DFT results

| compound | space group | system | lab value | theory | remark | result |
|---|---|---|---|---|---|---|
| orthorhombic BaSbAs | Amm2, no. 38 | at 1.5 GPa | - | r2SCAN | - | volume 31.6 Å³ per atom |
| tetragonal Ba3Lu2O7 | I4/mmm, no. 139 | at 12 GPa | - | rev-vdW-DF2 | - | density of states within about 0.4 eV of the Fermi level 0.711 states/eV per atom |
| monoclinic Zr8AgAuIn2 | C2/m, no. 12 | +3% biaxial strain in the (001) plane | - | r2SCAN+SOC | - | calculated band gap 0.00 eV |
| trigonal lithium oxide | P-3m1, no. 164 | - | Li2O (Fm-3m): band gap = 8.0 eV (single crystal) | PBE0 | - | calculated band gap 4.25 eV |
| orthorhombic ordered CuIn0.5Ga0.5SeS | Fmm2, no. 42 | -1.5% uniaxial strain along [010] | - | r2SCAN | - | lattice constant a 7.822 Å; lattice constant b 7.789 Å; lattice constant c 11.18 Å; density 5.203 g/cm³; mean distance to the nearest neighbour 2.347 Å; shortest distance from Se to its first shell of neighbours 2.410 Å |
| tetragonal Hf3Zn2In | P4/mmm, no. 123 | - | - | HSE06 | - | volume 19.2 Å³ per atom |
| orthorhombic Cs2AgAs | Cmcm, no. 63 | +4.5% biaxial strain in the (001) plane | - | r2SCAN+D4 | - | energy relative to the unstrained cell 13.68 meV/atom; mean in-plane stress, positive in tension 1.217 GPa |
| rhombohedral Hf3Se5Te | R3, no. 146 | - | - | r2SCAN+rVV10 | doubtful: it includes the strain energy of another functional's geometry | formation energy -1.45 eV per atom |
| tetragonal cadmium diarsenide | I4122, no. 98 | +1.6% uniaxial strain along [001], other dimensions held | unstrained CdAs2 (I4122): band gap = 1.0 eV (298 K) | r2SCAN50 | - | calculated band gap 2.98 eV |
| rhombohedral Ti2Nb2Ru | R-3m, no. 166 | - | - | LDA (VWN) | - | calculated band gap 0.00 eV |
| orthorhombic AgNCO | Cmcm, no. 63 | -0.8% biaxial strain in the (010) plane | - | RS-DDH | - | calculated smallest direct gap 4.242 eV |
| orthorhombic ordered Cd0.5Hg0.25Mg0.25S | Pmm2, no. 25 | - | - | PBEsol | - | lowest optical phonon at the zone centre (negative if imaginary) 32.02 cm⁻¹ |